Mg2PbGeSb4 [I-4]
functional: r2SCAN meta-GGA
volume: 33.9 Å³/atom

WMo₃Se₈ [P-6m2]
functional: optB86b-vdW
volume: 20.5 Å³/atom